{"formula": "HfZr2Rh6Ga3", "sg": "Immm", "xc": "AM05", "remark": "doubtful: it includes the strain energy of another functional's geometry", "energy of mixing ΔE_mix (reference states: HfRh2Ga and ZrRh2Ga, both in space group I4/mmm) [meV per atom]": -0.206}